First-principles data

## trigonal Na2ThBr3Cl3 (P31m)
vdW-DF2 results
formation enthalpy: -2.18 eV per atom

## Pb5ZnSe2Te4 (P3m1)
r2SCAN+SOC results
mean atomic volume: 40.3 Å³/atom